DFT results

With transition-state theory on RPBE//r²SCAN+rVV10, we obtain for the reaction O-Sn(NMe2)3* + H2S → O-Sn(NMe2)2(SH)* + HNMe2 (co-reactant's ligand exchange; following O-H* + Sn(NMe2)4 → O-Sn(NMe2)3* + HNMe2; the grafted Sn is bonded to one O of the surface) on α-cristobalite SiO2(101) with 4.9 single silanols per nm² (1.63 nm² cell) (remark: r2SCAN+rVV10 missed its lab check on barriers; this method's largest rise lies between other states) a log10 of the rate of crossing the barrier in s⁻¹ (from the gas at 1 Torr, per free site, 100 °C) of -2.6, a log10 of the rate of crossing the barrier in s⁻¹ (from the gas at 1 Torr, per free site, 200 °C) of -1.8, a log10 of the rate of crossing the barrier in s⁻¹ (from the gas at 1 Torr, per free site, 300 °C) of -1.2 and a log10 of the rate of crossing the barrier in s⁻¹ (from the gas at 1 Torr, per free site, 400 °C) of -0.8.